{"compound": "Ga2S4Sr", "space_group": "No. 66", "method": "r²SCAN+rVV10", "net spin moment [μ_B/atom]": 0.00}
{"compound": "Au2Na3Pb", "space_group": "No. 42", "method": "r2SCAN meta-GGA", "net spin moment [μ_B/atom]": 0.00}
{"compound": "Ge2SeTe", "space_group": "No. 166", "method": "HSE06+D3", "net spin moment [μ_B/atom]": 0.00}
{"compound": "AgAu3Ba8O16Sr2", "space_group": "No. 115", "method": "r2SCAN meta-GGA", "net spin moment [μ_B/atom]": 0.00}
{"compound": "Ge3PtSc3", "space_group": "No. 12", "method": "r2SCAN meta-GGA", "net spin moment [μ_B/atom]": 0.00}
{"compound": "ClO4Tm3", "space_group": "No. 63", "method": "r²SCAN+rVV10", "remark": "4f moments left out", "net spin moment [μ_B/atom]": 0.00}
{"compound": "Ag3Au2Sn", "space_group": "No. 155", "method": "r2SCAN meta-GGA", "net spin moment [μ_B/atom]": 0.00}
{"compound": "ISeY", "space_group": "No. 59", "method": "r²SCAN+rVV10", "net spin moment [μ_B/atom]": 0.00}
{"compound": "N2SiTi3", "space_group": "No. 194", "method": "r2SCAN meta-GGA", "net spin moment [μ_B/atom]": 0.00}
{"compound": "rutile NbO2", "space_group": "P42/mnm", "method": "r2SCAN meta-GGA", "net spin moment [μ_B/atom]": 0.00}
{"compound": "HfO4Sn", "space_group": "No. 13", "method": "r2SCAN meta-GGA", "net spin moment [μ_B/atom]": 0.00}
{"compound": "Ni4SiY", "space_group": "No. 65", "method": "r2SCAN meta-GGA", "net spin moment [μ_B/atom]": 0.00}
{"compound": "Li6Mn9O20", "space_group": "P-1", "method": "r²SCAN+U", "net spin moment [μ_B/atom]": 0.43}
{"compound": "Fe10Al6B", "space_group": "P-31m", "method": "r2SCAN meta-GGA", "net spin moment [μ_B/atom]": 1.37}
{"compound": "GeHf3Os3Sb2", "space_group": "No. 189", "method": "r2SCAN meta-GGA", "net spin moment [μ_B/atom]": 0.00}
{"compound": "BaO6PbTi2", "space_group": "No. 25", "method": "HSE06 hybrid DFT", "net spin moment [μ_B/atom]": 0.00}
{"compound": "Ge7O40SnSr24", "space_group": "No. 44", "method": "r²SCANh", "net spin moment [μ_B/atom]": 0.00}
{"compound": "CrRhAs", "space_group": "P-62m", "method": "r2SCAN meta-GGA", "net spin moment [μ_B/atom]": 0.00}
{"compound": "AlDyZn", "space_group": "No. 194", "method": "r2SCAN meta-GGA", "remark": "4f moments left out", "net spin moment [μ_B/atom]": 0.00}
{"compound": "AsPtRb", "space_group": "No. 14", "method": "r2SCAN meta-GGA", "net spin moment [μ_B/atom]": 0.00}
{"compound": "AgAu2Ca2", "space_group": "No. 71", "method": "r2SCAN meta-GGA", "net spin moment [μ_B/atom]": 0.00}
{"compound": "Zr7Ta8ReC16", "space_group": "P-1", "method": "DFT (PBEsol)", "net spin moment [μ_B/atom]": 0.00}
{"compound": "BaGa12O19", "space_group": "No. 186", "method": "r2SCAN meta-GGA", "net spin moment [μ_B/atom]": 0.00}
{"compound": "P7S32SbSn8Tl8", "space_group": "No. 1", "method": "HSEsol", "net spin moment [μ_B/atom]": 0.00}